DFT results

When Ac2PaRb3Te6 (C2/m, No. 12) is calculated with r2SCAN+rVV10, the magnetization M is 0.00 μ_B/atom.